Li2FeF4 (I4_1/amd) | r2SCAN+U | ΔEf -2.85 eV/atom
Au4MoTe4 (P1) | r2SCAN+rVV10 | density 10.90 g/cm³ | energy above the lowest-energy combination of other phases 85 meV atom⁻¹ | cohesive energy (E_coh) 3.53 eV/atom | total DOS at the Fermi energy 0.26 per eV per atom
Tl2Bi2Te (R-3m), start: HSE06 | G0W0@HSE06 with spin-orbit coupling | class margin from G₀W₀ quasiparticle energies 0.18 eV | signed inversion gap at the G0W0 level (negative when bands are inverted) -1.70 eV | lasting inversion energy from one-shot GW -0.18 eV
CaLa2As2Te (P3m1) | DFT-HSE06 | calculated energy band gap 0.85 eV
CaCuN(100) slab (P4_2/mmc) | DFT-r2SCAN | surface energy γ 1.41 J/m^2
magnesium metaborate (MgB2O4) (I422) | DFT-HSE06 | calculated energy band gap 7.59 eV
α-aluminum fluoride(10-10) slab | DFT-r2SCAN | surface energy γ 1.09 J/m^2
bismuth manganite (BiMnO3) (P6_3cm) | r2SCAN+rVV10 | rigidity modulus 54 GPa | elastic modulus (E) 144 GPa
Nb6Mn6BeGe5 (P-62m) | r2SCAN+rVV10 | density 7.80 g/cm³ | cohesive energy (E_coh) 5.19 eV/atom | total DOS at the Fermi energy 0.216 per eV per atom
Y2TaS5 (R-3m) | r2SCAN+rVV10 (remark: the magnetic order is undecided) | magnetic moment 0.12 μB per atom
L12 TiPt3 (Pm-3m), (111) surface, sites: 2 | the study of adsorption in the RPA (on RPBE's orbitals and structures) | energy of on-top CO relative to the most favourable alternative site in the random-phase approximation -0.03 eV
YMn3O5 (P63/mmc) | r2SCANh | magnetic moment 0.00 μB per atom
Ag2HgSiS4 (I-4) | G0W0 with spin-orbit coupling | calculated energy band gap 1.96 eV
YPd3Bi3 (P6_3/mmc) | r2SCAN+rVV10 | density 10.89 g/cm³ | energy above the lowest-energy combination of other phases 200 meV atom⁻¹ | cohesive energy (E_coh) 4.04 eV/atom | total DOS at the Fermi energy 0.55 per eV per atom
YFeAl (Imma) | DFT-r2SCAN (remark: the magnetic order is undecided) | maximum on-site magnetic moment 2.76 Bohr magnetons | μ0M 0.00 T | absolute spin polarisation at the Fermi level 0.00 % | ferromagnetic stabilization energy relative to the lowest competing magnetic order -4 meV per magnetic atom; vs experiment: YFeAl (MgZn2 type, P63/mmc): saturation moment per atom 0.033 μB
AgPdNbO4 (C2) | DFT-r2SCAN | calculated energy band gap 1.25 eV
NiGeWO6 (P42nm) | r2SCAN+U | maximum on-site magnetic moment 1.69 Bohr magnetons | μ0M 0.00 T | ferromagnetic stabilization energy relative to the lowest competing magnetic order -5 meV per magnetic atom
KBa2Mn2As3 (Cmcm) | DFT-r2SCAN | density 4.83 g/cm³ | energy above the lowest-energy combination of other phases 97 meV atom⁻¹ | cohesive energy (E_coh) 3.40 eV/atom
SnCF8 (Cm) | r2SCAN+rVV10 | magnetic moment 0.00 μB per atom
AlNbO3 (P321) | DFT-r2SCAN | atomic volume 10.4 Å³ per atom
Y2MoN3 (Cmcm) | DFT-r2SCAN | magnetic moment 0.00 μB per atom
La4Y2O9 (C2/m) | DFT-r2SCAN | rigidity modulus 51 GPa | elastic modulus (E) 136 GPa
K4LiInSn3 (Cc) | DFT-r2SCAN | atomic volume 37.0 Å³ per atom
Y4GaN5 (Cmc2_1) | DFT-r2SCAN | calculated min. direct gap 1.27 eV